{"compound": "gaseous BMe2(O2CH)", "system": "name: (formato)dimethylborane", "method": "G0W0@ωB97X-D3(BJ)//ωB97X-D3(BJ)", "binding energy of occupied level 7 (counted from the highest, with levels of like energy grouped) [eV]": 14.5, "binding energy of occupied level 8 (counted from the highest, with levels of like energy grouped) [eV]": 15.9, "binding energy of occupied level 9 (counted from the highest, with levels of like energy grouped) [eV]": 16.7, "binding energy of occupied level 10 (counted from the highest, with levels of like energy grouped) [eV]": 17.6, "binding energy of occupied level 11 (counted from the highest, with levels of like energy grouped) [eV]": 18.2}
{"compound": "Cu at the [1-10]-tilt Σ11 (113) symmetric grain boundary in fcc Al", "system": "Al-site substitution, solute areal density 1.08 nm⁻²", "method": "r2SCAN + Landauer transport", "remark": "this method missed its lab check on pure metals' clean boundaries; may not be converged", "specific resistance added to the clean boundary's [fΩ m²]": 0.020, "specific resistance [fΩ m²]": 0.366, "mean electron reflection probability [%]": 34.4, "Landauer conductance per area [×10¹⁵ S/m²]": 0.9406}
{"compound": "α-Al2O3", "system": "Co at an interstitial site, charge +2, spin 3/2, about Ci symmetry, nucleus: Al with 6 O at 1.82 to 1.99 Å and 1 Co at 2.25 Å, 2.25 Å from the atom with the most spin, mean of 2 alike", "method": "r2SCAN on HSE06 geometries", "remark": "the isotropic part lacks core polarization", "isotropic ²⁷Al hyperfine coupling a [MHz]": -6.45, "axial ²⁷Al hyperfine coupling b (A∥ = a + 2b) [MHz]": 1.10}
{"compound": "AlI3* → AlI2* + I* on Al/Sc-terminated Al3Sc(111) with 3.0 (Cp) per nm² already adsorbed", "system": "slab cell with a surface area of 2.03 nm²", "method": "optB88-vdW//rev-vdW-DF2", "remark": "the same calculation in rev-vdW-DF2 missed its lab check on clean surfaces' barriers; may include a further rebuilding of the surface; it binds differently on the clean surface; the clean surface's cell may differ in width", "energy of the transition state less that on the clean surface, both relative to the gas [eV]": 1.59}
{"compound": "orthorhombic Hf0.5Zr0.5O2(100) on amorphous SiO2", "system": "Zr atom (bonded to 6 O at 2.07 to 2.33 Å; 2.1 Å from the defect's centre; 4.0 Å into the orthorhombic Hf0.5Zr0.5O2 from the interface) at an O vacancy (charge 0; 4.5 Å into the orthorhombic Hf0.5Zr0.5O2 from the interface) in a stack", "method": "HSE06 ΔSCF", "remark": "atoms' shifts narrowly missed their lab check; one small model of the interface; the alloy is an ordered stand-in", "core-level Zr 3d binding-energy shift (relative to the mean line inside the orthorhombic Hf0.5Zr0.5O2 without the defect) [eV]": -1.14}
{"compound": "regular Si-Si bond with added OH near the interface of nitrided SiO2 on Si(001)", "system": "at a depth of 1.2 Å in the Si from interface 1", "method": "hybrid DFT (HSE06)", "remark": "one site in one model; a lower structure may be missing; not checked against measurements", "binding energy (positive if bound) relative to a free OH radical (Fermi level at the VBM of Si) [eV]": 3.86, "binding energy (positive if bound) relative to a free OH radical (Fermi level at mid-gap of Si) [eV]": 3.30, "binding energy (positive if bound) relative to a free OH radical (Fermi level at the CBM of Si) [eV]": 2.77}
{"compound": "monoclinic (P21/c) ZrO2 with Zn on 3.12% of the cation sites and Mo on 3.12% of the cation sites", "system": "stress-free, one quasi-random Zr30ZnMoO64 cell", "method": "DFT (PBEsol)", "remark": "not checked against measurements", "energy relative to the polar Pca21 phase [meV per formula unit]": -48.4}
{"compound": "α-quartz SiO2", "system": "Sn-Li pair (Sn_{Si}–Li_{i}), charge 0, spin 1/2, about C1 symmetry, nucleus: Si with 4 O at 1.59 to 1.62 Å, 3.22 Å from the atom with the most spin", "method": "r2SCAN on HSE06 geometries", "remark": "the isotropic part lacks core polarization", "isotropic ²⁹Si hyperfine coupling a [MHz]": -5.94, "axial ²⁹Si hyperfine coupling b (A∥ = a + 2b) [MHz]": -1.32}
{"compound": "a regular As-As bond near the interface of Al2O3 on As-terminated GaAs(001)", "system": "1.5 Å into the GaAs from interface 2, the lower As-terminated (001) face of GaAs against Al2O3, total charge 0, reaction: As-As + H2O → As-OH + H-As", "method": "hybrid DFT (HSE06)", "remark": "one path at one site in one model; may include a change elsewhere in the stack; not checked against measurements", "energy of the transition state relative to the neutral site alone and H2O in the gas [eV]": 1.69, "energy of the final state relative to the neutral site alone and H2O in the gas [eV]": 0.15}
{"compound": "sphalerite-structure BeO:Mg (4.17 at.% of cations)", "system": "unstressed, disorder represented by a single Be46Mg2O48 quasirandom cell", "method": "DFT (LDA)", "remark": "not checked against measurements", "lattice constant a [Å]": 3.793}
{"compound": "Si0.5Ge0.5(100)-(2×1), with one H on each dimer atom", "system": "etch step (*Ge)2(*SiH)Ge• + SF4(g) → (*Ge)2(*SiH)GeF + SF3(g) (the dangling bond taking F from SF4), 1.22 nm² cell", "method": "HSE06-D3(BJ)//r2SCAN+rVV10 with a ωB97M-V cluster correction", "remark": "r2SCAN+rVV10 missed its lab check on barriers; one random arrangement of the alloy; semilocal DFT tends to lower or remove radicals' barriers", "activation barrier (from the adsorbed state) [eV]": 0.52, "transition-state energy (relative to the separated reactants) [eV]": 0.34, "overall barrier (largest rise from any state to a later one, desorption included) [eV]": 0.52}
{"compound": "a-In-Ga-O (cation ratio In:Ga = 1:5)", "system": "O atom (bonded to 3 Ga; 3.85 Å from the defect) at an O vacancy (charge +2; the missing O was bonded to 3 Ga; nearest metals Ga at 1.9 Å, Ga at 1.9 Å, Ga at 2.0 Å, Ga at 3.5 Å and Ga at 3.6 Å)", "method": "DFT (r2SCAN)", "remark": "not checked against measurements; a learned potential made the glass; without the cell's charged background, about 0.2 eV higher per unit of positive charge; with the core hole its sign may differ", "initial-state O 1s binding-energy shift (relative to its element's mean in the defect-free film) [eV]": 0.22, "initial-state O 1s binding-energy shift (relative to the same atom without the defect) [eV]": 0.31}
{"compound": "reaction Si2H6* → 2 SiH3* on Co/Si-terminated CoSi(100) precovered with 2.6 acac per nm²", "system": "1.56 nm² cell, acac: acetylacetonate", "method": "r2SCAN+rVV10//rev-vdW-DF2", "remark": "the same calculation in rev-vdW-DF2 missed its lab check on clean surfaces' barriers; the barrier may be too high, as the path starts above the reactants' lowest state; the slab's lower magnetic state isn't used", "reverse activation barrier from the separately adsorbed products [eV]": 1.57, "energy of the transition state relative to the gas-phase reactant [eV]": 0.54}
{"compound": "bilayer of SnSSe (S-Sn-Se from the bottom) on GaSe sliding from AbbA BcA to AbbA CaB stacking", "system": "site letters run upward, cations lowercase and anions uppercase, layers constrained to equal in-plane lattice constants", "method": "r2SCAN+rVV10", "remark": "not checked against measurements", "interlayer binding energy (in AbbA BcA stacking) [meV/Å²]": 15.38, "sliding barrier (out of AbbA BcA stacking) [meV per unit cell]": 19.24, "sliding barrier per area (out of AbbA BcA stacking) [meV/Å²]": 1.585, "sliding barrier (out of AbbA CaB stacking) [meV per unit cell]": 12.29}
{"compound": "clean Mo(110) surface", "system": "surface Mo atom (bonded to 10 Mo, and to 2 Cl and W of the adsorbate; 0.2 Å above the adsorbate-free surface's top heavy atom) beside reacted WCl6 (split into Cl2W (on Mo) and 4 × Cl (on Mo)), surface coverage 0.89 nm⁻²", "method": "r2SCAN+rVV10", "remark": "other products may be lower", "shortest bond length Mo-Mo [Å]": 2.71, "longest bond length Mo-Mo [Å]": 3.24, "bond length Mo-Cl (to the adsorbate) [Å]": 2.62, "bond length Mo-W (to the adsorbate) [Å]": 3.06}
{"compound": "HfSiO4", "space_group": "I41/amd", "system": "F on O's site next to Si on Hf's site, charge 0, spin 1/2, about C1 symmetry, nucleus: Hf with 8 O at 2.05 to 2.30 Å, 3.17 Å from the atom with the most spin", "method": "hybrid DFT (HSE06)", "remark": "the isotropic part lacks core polarization", "isotropic ¹⁷⁷Hf hyperfine coupling a [MHz]": 1.98, "axial ¹⁷⁷Hf hyperfine coupling b (A∥ = a + 2b) [MHz]": 0.18}
{"compound": "fcc Rh Σ9 (114)[1-10] symmetrical tilt grain boundary containing Co", "system": "Rh-site substitution, solute areal density 0.82 nm⁻²", "method": "DFT (r2SCAN)", "shortest Co-Rh distance [Å]": 2.54, "Bader charge of the Co solute [e]": 0.47, "expansion normal to the boundary, relative to the clean one [Å]": -0.02, "magnetic moment of the Co solute [μB]": 2.16}
{"compound": "hydroxylated β-Ga2O3(010), with 5.8 terminal OH and 5.8 bridging OH per nm²", "system": "O atom (in C4H10GaO3; bonded to H and O; donating an H bond to O) of the adsorbed product of the step O-GaEt2* + O3 → O-GaEt(CH2CH2-OOOH)* (earlier: GaEt3 binds at O-H and loses Et as C2H6), coverage 0.73 per nm²", "method": "r2SCAN ΔSCF on r2SCAN+rVV10 geometries", "remark": "its lab check passed, but had no case like this; the product may have lower forms", "initial-state part of the O 1s shift (relative to the substrate's own line) [eV]": 1.72}
{"compound": "Pt_i in amorphous Al2O3", "system": "averaged over the lowest-energy site in each cell", "method": "r2SCAN+rVV10 on r2SCAN geometries", "remark": "not checked against measurements; a learned potential made the glass; inside a band", "transition level above valence band (+3/+2) [eV]": -0.19}
{"compound": "adsorbed Si3H8 splitting into adsorbed SiH3SiH2 and adsorbed SiH3 on the Si-terminated (10-12) facet of TaSi2, precovered with 3.9 N(CH3)2 nm⁻²", "system": "slab cell with a surface area of 1.53 nm²", "method": "optB88-vdW//rev-vdW-DF2", "remark": "the same calculation in rev-vdW-DF2 missed its lab check on clean surfaces' barriers; the surface itself rearranges; the layer rearranges into a higher form than its reference, and a lower one may exist; only an estimate, as no saddle converged", "energy of the transition state relative to the gas-phase reactant [eV]": 0.90}
{"compound": "MoSi2 (molybdenum silicide)", "space_group": "No. 139", "system": "free-standing (110) slab, 2.94 nm thick,, 13 atomic layers thick, top surface covered by an ordered fluorine overlayer at 5.6 atoms nm⁻², T = 300 K, current ∥ [1-1-1], from atomic-sphere projections", "method": "DFT (r2SCAN)", "share of the ballistic conductance (on the adsorbed F) [%]": 1.0, "share of the ballistic conductance (layer 1 from the top, Mo/Si) [%]": 22.6, "share of the ballistic conductance (layer 2 from the top, Mo/Si) [%]": 5.6, "share of the ballistic conductance (layer 3 from the top, Mo/Si) [%]": 4.5, "share of the ballistic conductance (layer 4 from the top, Mo/Si) [%]": 4.2, "share of the ballistic conductance (layer 5 from the top, Mo/Si) [%]": 3.7}
{"compound": "monoclinic HfO2", "system": "Sr-vacancy pair (Sr_{Hf}–V_{O}), charge +1, spin 1/2, on the O site with 3 Hf at a mean 2.08 Å, about C1 symmetry, nucleus: O with 3 Hf at 2.05 to 2.19 Å, 2.38 Å from the atom with the most spin", "method": "r2SCAN on HSE06 geometries", "remark": "this charge is never the stable one", "quadrupole coupling eQVzz/h of ¹⁷O [MHz]": -3.89, "net spin on the atom (in its Voronoi cell) [electrons]": 0.252}
{"compound": "beta-Si3N4", "system": "Si-site Ag, charge +1, spin 2, about Cs symmetry, nucleus: Si with 4 N at 1.69 to 1.74 Å, 3.6 Å from the atom with the most spin, mean of 2 alike", "method": "DD-PBE0 on HSE06 geometries", "remark": "the ground state is unsure; the isotropic part lacks core polarization", "isotropic ²⁹Si hyperfine coupling a [MHz]": 5.69, "axial ²⁹Si hyperfine coupling b (A∥ = a + 2b) [MHz]": 0.24}
{"compound": "a 2-atom Sn cluster on TiN(111), with a full layer of O in the places of the next N", "system": "unreacted with the surface", "method": "r2SCAN+rVV10", "remark": "this method missed its lab check; the heaped form may be barely stable, or a saddle; an idealized termination", "energy of the heaped or upright form less the flat-lying form [eV]": 1.33}
{"compound": "clean monoclinic ZrO2(-111) surface", "system": "band of the Si-O stretch of O bonded to Si and two Zr (mixed with the skeletal bend at Si bonded to three C and O; one mode per cell) at the reacting site after the step SiMe3(NMe2) → SiMe3* + NMe2*, 1.3 nm² per periodic cell", "method": "DFT (PBEsol)", "remark": "not checked against measurements; the product may have lower forms", "infrared intensity (per cell, field normal to the surface) [km/mol]": 170}
{"compound": "rutile TiO2", "system": "Ti-site Au, net spin moment of 1 μB for the 0 charge state and 0 μB for the -1, metastable (not ground-state) structure at 0 and -1", "method": "HISS", "remark": "one charge is never the lowest (negative U); depends on the cell's size; the host also self-traps holes; a lower state was found; such values missed their lab check", "emission width at 0 K (hole capture at charge -1) [eV]": 0.61}
{"compound": "H-terminated Ge(110) (one H per surface Ge atom)", "system": "etch step (*Ge)(*GeH)2GeH + NF2(g) → (*Ge)(*GeH)2Ge• + NHF2(g) (NF2• taking H), A_cell = 1.36 nm²", "method": "HSE06-D3(BJ)//r2SCAN+rVV10", "remark": "its k-points omit Γ, so the gap may be too wide", "lowest unoccupied level of the slab (after the step, with any gaseous product gone, relative to vacuum) [eV]": -3.89}
{"compound": "Ni2Al3 intermetallic", "space_group": "No. 164", "system": "vacancy-assisted K migration, replacing aluminum, with an aluminum-site vacancy as its partner", "method": "DFT (r2SCAN)", "remark": "not checked against measurements; an upper bound; activation energies built on it missed their lab check", "migration barrier (within the (001) plane) [eV]": 3.70, "upper bound on the migration barrier (in all three dimensions) [eV]": 4.37}
{"compound": "gaseous HfF4(SMe2)", "system": "name: (dimethyl sulfide)tetrafluorohafnium", "method": "binary-encounter-Bethe (BEB) theory on G0W0 levels//ωB97X-D3(BJ)", "remark": "not checked against measurements", "total electron-impact ionization cross section at 100 eV [Å²]": 17.5, "total electron-impact ionization cross section at 200 eV [Å²]": 14.9, "total electron-impact ionization cross section at 500 eV [Å²]": 9.32, "total electron-impact ionization cross section at 1000 eV [Å²]": 5.80}
{"compound": "low-density a-InGaZnO4 (ρ = 5.53 g/cm³)", "system": "O atom (neighbours Zn at 1.88 Å (which has 4 O), In at 2.07 Å (4 O), In at 2.18 Å (5 O); 3.01 Å from the defect) at an O vacancy with one H 2.6 Å away (charge 0; as H on metal; the missing O was bonded to 4 In; the metals nearest to the vacant site are In at 2.1 Å, In at 2.2 Å, In at 2.6 Å, In at 2.7 Å and Ga at 3.6 Å)", "method": "HSE06 on r2SCAN geometries", "remark": "not checked against measurements; a learned potential made the glass; this form is never the stable one in HSE06", "isotropic ¹⁷O hyperfine coupling [MHz]": -26.7, "principal ¹⁷O hyperfine value (smallest in size) [MHz]": -16.0, "principal ¹⁷O hyperfine value (middle in size) [MHz]": -16.4, "principal ¹⁷O hyperfine value (largest in size) [MHz]": -47.8}
{"compound": "ZrSi2 (zirconium silicide)", "space_group": "No. 63", "system": "vacancy-assisted Co migration, on Zr's site, paired with a Zr vacancy, axes c < a < b, rich limits from the pure elements or spontaneous vacancy formation, competing phases ignored", "method": "optB86b-vdW on r2SCAN geometries", "remark": "the same calculation in r2SCAN missed its lab check; diffusion in real samples may be far faster", "activation energy of diffusion with equilibrium vacancies (Zr-rich) [eV]": 6.37, "activation energy of diffusion with equilibrium vacancies (Si-rich) [eV]": 4.36}
{"compound": "the reaction Cu(acac)2* → Cu(acac)* + acac* on Al-terminated θ-CuAl2(001)", "system": "acac: acetylacetonate", "method": "harmonic transition-state theory on rev-vdW-DF2", "remark": "this method missed its lab check on barriers; the surface itself rearranges; the saddle has no imaginary mode on a rigid slab; it probably has a faster way to split; an earlier saddle may be higher", "log10 of the forward rate constant in s⁻¹ (200 °C)": 8.3, "log10 of the forward rate constant in s⁻¹ (300 °C)": 9.1, "log10 of the forward rate constant in s⁻¹ (400 °C)": 9.7}